Simulation summary

CoF2 (100) (P42/mnm) grown on Si3N4 (10-10) (P63/m); r²SCAN+rVV10; W_sep: 2.29 J/m²; shortest nearest-neighbor distance across the interface: 1.57 Å; interface dipole: 0.814 eV
Fm-3m LiF(100) on R-3m LiCoO2(10-14); r²SCAN+rVV10; W_sep: 1.58 J/m²; shortest nearest-neighbor distance across the interface: 1.96 Å; interface dipole: -0.870 eV
ZrNi3 (10-10) (P63/mmc) grown on LaCu2 (10-11) (P6/mmm); r²SCAN+rVV10; W_sep: 3.23 J/m²; shortest nearest-neighbor distance across the interface: 2.38 Å; ΔΦ (ZrNi3 relative to LaCu2): 1.62 eV
P63/mcm Ti5Si3(0001) on Pm-3n Nb3Sn(111); r²SCAN+rVV10; W_sep: 4.15 J/m²; shortest nearest-neighbor distance across the interface: 2.44 Å; ΔΦ (Ti5Si3 relative to Nb3Sn): 0.673 eV
Nb (110) (Im-3m) grown on RuO2 (110) (P42/mnm); r²SCAN+rVV10; W_sep: 4.58 J/m²; shortest nearest-neighbor distance across the interface: 1.90 Å; ΔΦ (Nb relative to RuO2): -0.676 eV
Ir (111) (Fm-3m) grown on Ti5Al2C3 (0001) (R-3m); r²SCAN+rVV10; W_sep: 6.18 J/m²; shortest nearest-neighbor distance across the interface: 2.51 Å; ΔΦ (Ir relative to Ti5Al2C3): 0.825 eV
Ir(111) on LaScO3(100) (orthorhombic perovskite structure); r²SCAN+rVV10 (remark: this method failed a lab check: a work of adhesion's change between two substrates); W_sep: 1.65 J/m²; work of adhesion (limited to the metal's work of cohesion): 1.65 J/m²; contact angle θ: 116 °
TiN (100) (Fm-3m) grown on CaF2 (110) (Fm-3m); r²SCAN+rVV10 (remark: this method failed a lab check: work of separation); W_sep: 0.744 J/m²
LiZn (111) (Fd-3m) grown on Ge4As2Te7 (0001) (R-3m); r²SCAN+rVV10 (remark: this method failed a lab check: work of separation); W_sep: 0.955 J/m²
Ba2NF (01-12) (R-3m) grown on GdTaO4 (010) (P2/c), lattice match 2; r²SCAN+rVV10; W_sep: 0.405 J/m²; shortest nearest-neighbor distance across the interface: 2.83 Å; interface dipole: -1.63 eV
OsAl2 (101) (I4/mmm) grown on WSe2 (0001) (P63/mmc); r²SCAN+rVV10; W_sep: 0.553 J/m²; shortest nearest-neighbor distance across the interface: 2.61 Å; interface dipole: 0.162 eV
Fm-3m MgO(100) on Fm-3m Ar(100); r²SCAN+rVV10; W_sep: 0.145 J/m²; shortest nearest-neighbor distance across the interface: 3.27 Å; interface dipole: 0.316 eV
HfS2 (0001) (P-3m1) grown on HfO2 (101) (P42/nmc); r²SCAN+rVV10; W_sep: 0.450 J/m²; shortest nearest-neighbor distance across the interface: 3.12 Å; interface dipole: -0.711 eV
I4/mmm VNi3(001) on F-43m AlAs(100); r²SCAN+rVV10 (remark: this method failed a lab check: work of separation); W_sep: 3.37 J/m²
FePt (101) (P4/mmm) grown on La2SiO5 (010) (P21/c); r²SCAN+rVV10 (remark: this method failed a lab check: work of separation); W_sep: 1.33 J/m²
Al (110) (Fm-3m) grown on TlBiTe2 (01-12) (R-3m), lattice match 3; r²SCAN+rVV10 (remark: this method failed a lab check: work of separation); W_sep: 0.666 J/m²
KPrO2 (10-14) (R-3m) grown on CuGaS2 (110) (I-42d); r²SCAN+rVV10; W_sep: 0.791 J/m²; shortest nearest-neighbor distance across the interface: 1.83 Å; interface dipole: -2.06 eV
F-43m AgI(110) on F-43m GaN(110); r²SCAN+rVV10; W_sep: 0.681 J/m²; shortest nearest-neighbor distance across the interface: 2.20 Å; interface dipole: -0.0368 eV
TaO2 (110) (P42/mnm) grown on AlN (11-20) (P63mc); r²SCAN+rVV10 (remark: this method failed a lab check: work of separation); W_sep: 1.48 J/m²
Nb (110) (Im-3m) grown on Nb2Se3 (10-1) (P21/m), lattice match 2; r²SCAN+rVV10; W_sep: 2.13 J/m²; shortest nearest-neighbor distance across the interface: 2.54 Å; ΔΦ (Nb relative to Nb2Se3): -0.149 eV
Zr3Al3C5 (0001) (P63/mmc) grown on Al (111) (Fm-3m); r²SCAN+rVV10; W_sep: 1.98 J/m²; shortest nearest-neighbor distance across the interface: 2.64 Å; ΔΦ (Zr3Al3C5 relative to Al): -1.35 eV
bilayer (IO)2SO4; r²SCAN+rVV10; work of separation W_sep: 0.265 J/m²; interfacial shear stiffness: 21.1 GPa/nm; interlayer gap d_gap (nucleus to nucleus): 2.21 Å
Nb2O5 (111) (C2/c) grown on TeO3 (01-12) (R-3c); r²SCAN+rVV10; W_sep: 1.68 J/m²; shortest nearest-neighbor distance across the interface: 1.86 Å; interface dipole: -1.81 eV
Fm-3m NbN(100) on Fm-3m InTe(100); r²SCAN+rVV10; W_sep: 1.28 J/m²; shortest nearest-neighbor distance across the interface: 2.97 Å; ΔΦ (NbN relative to InTe): -1.21 eV